formula	symmetry	system	method	remark	ratio to the clean film's ballistic conductance (along the same crystal direction)
CuAl2	I4/mcm	free-standing 1.12 nm thick (101) film, 18 atomic layers, both faces Al-terminated and cut 0.34 Å above the next Cu layer, with 4.3 H atoms/nm² adsorbed in an ordered layer on the top face, 300 K, current along [010]	r2SCAN	not checked against measurements; for the clean film: partly reconstructed from the ideal cut	0.831